Calculated properties

Calculations on an O atom (bonded to 1 In and 2 Ga; 3.27 Å from the defect) at an O vacancy holding one H (charge -1; as H on metal; the missing O was bonded to 2 In and 1 Zn; nearest metals In at 1.8 Å, In at 1.8 Å, Zn at 2.0 Å, Ga at 3.0 Å and Ga at 3.4 Å) in amorphous InGaZnO₄ generated with a cooling rate of 3 K/ps with LAK on r2SCAN geometries (remark: such values missed their lab check; a learned potential made the glass; metals trap two of the electrons, and in HSE06 such forms are almost never as stable as charge +1) yield a ¹⁷O quadrupole coupling constant (C_Q) of 4.95 MHz.